1. Co2FeNi3 (space group P4/mmm): mBEEF electronic DOS in a window of about ±0.2 eV centered on the Fermi energy 0.640 states/eV per atom, spin polarization ratio near the Fermi energy -60.83 %, largest atomic spin magnetic moment 2.845 Bohr magnetons